Computed values

| Crystal | Space group | System | Method | Mean distance from H to 2 Hf neighbours (for the defect's H) [Å] | Net spin moment [μB] |
|---|---|---|---|---|---|
| polar orthorhombic hafnium oxide | Pca2₁ | vacancy-hydrogen pair (V_O–Hᵢ), charge -1, at a 4-fold site of O, C1 symmetry | r²SCAN | 1.943 | 0 |